Computed values

Calculations on one F atom replacing one O atom in amorphous Ga-Zn oxide (Ga:Zn atomic ratio 5:1) (at an O site with original Ga–O bonds of 1.90 and 1.92 Å and Zn–O bonds of 2.01 and 2.12 Å) with DD-PBE0 (remark: a learned potential made the glass; not checked against measurements; one site in one model; includes a lasting rearrangement of the glass) yield a Fermi level, counted upwards from the conduction band minimum, at which the ion takes two electrons and parts into a neutral O vacancy and a distant ion (charge +1) of -0.15 eV.
Calculations on the chlorine-on-oxygen substitutional defect in InGaZnO4 (amorphous, low density, 4.75 g/cm³) (fourfold-coordinated O site, originally 1.88 Å from Ga, 2.01 Å from Zn, 2.26 and 2.45 Å from two In) with HISS (remark: a learned potential made the glass; not checked against measurements; one site in one model) yield a Fermi level, counted upwards from the conduction band minimum, at which the ion takes two electrons and parts into a neutral O vacancy and a distant ion (charge +1) of -0.30 eV.